Calculated properties

NaHg (Cmcm), (001) facet, 8.0-Å-thick slab; GGA-PBE; computed E_gap: 0.00 eV
Zn5Se4Te (I-4m2); GGA-PBEsol; computed E_gap: 0.99 eV